Simulation summary

Formula	System	Method	Remark	Isotropic hyperfine constant A_iso of ¹¹⁵In [MHz]	¹¹⁵In A-tensor principal value (smallest by absolute value) [MHz]	Principal ¹¹⁵In hyperfine coupling constant of intermediate magnitude [MHz]	¹¹⁵In hyperfine interaction along the principal axis of strongest coupling [MHz]
a-InGaZnO4 (cooling rate 270 K/ps)	In atom (neighbours O at 2.03, 2.03, 2.09 and 2.41 Å; nearest metal In at 2.83 Å; 3.02 Å from the defect) at an O vacancy holding one H (charge 0; as H on metal; the missing O was bonded to 1 In, 1 Ga and 1 Zn; nearest metals Zn at 1.4 Å, Ga at 2.0 Å, In at 3.0 Å, In at 3.2 Å and Ga at 3.3 Å)	r²SCAN	not checked against measurements; a learned potential made the glass; it may ionize in a larger cell; this method's Ga and In couplings were 30 to 70% too small in two measured radicals; the isotropic part lacks core polarization; this form is never the stable one in HSE06	1268	1216	1223	1367